We ran r2SCAN+rVV10 on Sn3O5Te (P2/m) and found that its mass per unit volume is 6.64 g/cm^3, its decomposition energy (negative if stable) is 41 meV per atom, its energy of cohesion is 4.64 eV atom⁻¹ and its D(EF) is 0.06 per eV per atom. We ran r2SCAN on Ca3IrO5 (P-1) and found that its mass per unit volume is 5.54 g/cm^3, its decomposition energy (negative if stable) is 65 meV per atom and its energy of cohesion is 5.49 eV atom⁻¹.